gas-phase abstraction MoCp2Cl2 + SiH3 → MoCp2Cl + SiH3Cl | r²SCAN-D4//ωB97X-D3(BJ) (remark: the same calculation in ωB97M-V missed its lab check on transition metals' reaction enthalpies) | reaction enthalpy at 298 K: -152.9 kJ/mol
gas-phase silyl group transfer between ZrF₄ and SiH₂Cl₂ producing Zr(SiHCl₂)F₃ and HF | r²SCAN-D4//ωB97X-D3(BJ) (remark: not checked against measurements; an atom bridges the metal and another atom in the product) | reaction enthalpy at 298 K: 221.4 kJ/mol